Calculated properties

## AgCuHgSnTe4 (I-4), temperature: 300, doping: 20
r2SCAN with spin-orbit coupling results
conductivity mass with 10²⁰ electrons per cm³ at 300 K: 0.23 mₑ
conductivity mass with 10²⁰ holes per cm³ at 300 K: 0.54 mₑ